With PBEsol+D3(BJ), we obtain for CdSnSe2 (space group #2) a calculated energy of the lowest unoccupied state relative to the highest occupied state of 0.000 eV. Calculations on a neutral V_Sn center (site 6 of 7) in Sn7Ge9 (space group #1) (32-atom cell) with optPBE-vdW yield a calculated energy of the lowest unoccupied state relative to the highest occupied state of 0.000 eV. Calculations on Pb2ZnSnSe2Te2 (space group #2) with HSE yield a calculated bandgap of 0.00 eV. With HSE, we obtain for Co2NiAl5(100) surface (space group #107) (5.9 Å film) a calculated bandgap of 0.00 eV. With r²SCAN, we obtain for SrAu2SnS4(100) surface (space group #23) (16.2 Å film) a conduction band minimum below the vacuum level of 4.33 eV. With HSE, we obtain for CaY4Pt5(101) surface (space group #123) (13.5 Å film) a calculated bandgap of 0.00 eV. With HSEsol, we obtain for TiTa2Ru4Al(110) surface (space group #123) (6.6 Å film) a work function Φ of 4.84 eV. Calculations on BaSF(100) surface (space group #12) (5.9 Å film) with r²SCAN yield an ionization potential (IP) of 3.53 eV. With r²SCAN, we obtain for CoPt2(001) surface (space group #63) (3.8 Å film) an electronic DOS in a window of about ±0.2 eV centered on the Fermi energy of 0.981 states/eV per atom, a spin polarisation near the Fermi level of -53.81 % and a highest spin moment of any atom of 2.294 Bohr magnetons. With BEEF-vdW, we obtain for La9In3O2 (space group #164) an electronic DOS in a window of about ±0.4 eV centered on the Fermi energy of 1.068 states/eV per atom. Calculations on a neutral Pd_Mn center in HfMnPd6 (space group #123) (32-atom cell, from the pure elements) with GGA-PBEsol yield a defect formation enthalpy ΔHf of 0.84 eV. With GGA-PBEsol, we obtain for AgBO2(001) surface (space group #15) (9.5 Å film) a conduction band minimum below the vacuum level of 4.38 eV. With rev-vdW-DF2, we obtain for a free-standing 2D crystal of TiBi (space group #129) (3 layers) a work function Φ of 4.51 eV. With optB88-vdW, we obtain for Y7Pt2Se2 (space group #44) (remark: doubtful: it includes the strain energy of another functional's geometry) an enthalpy of formation of -1.23 eV per atom. With r²SCAN, we obtain for NiAu7 (space group #225) (remark: doubtful) an electronic DOS in a window of about ±0.4 eV centered on the Fermi energy of 0.471 states/eV per atom. Calculations on IrIBr2 (space group #5) with r²SCAN+rVV10 yield an average distance between I and its 2 nearest neighbours of 2.638 angstrom and an average distance between Br and its 2 nearest neighbours of 2.510 angstrom.